According to r2SCAN on HSE06 geometries, the N–Cu complex (N_O–Cu_i) in corundum (aluminum oxide) (charge state -1, total spin 1/2, approximate point group C1) (remark: this charge is never the stable one) has a total spin population on the Al atoms of 0.29 electrons, a total spin population on the Cu atoms of 0.24 electrons, a total spin population on the N atoms of 0.01 electrons and a total spin population on the O atoms of 0.47 electrons.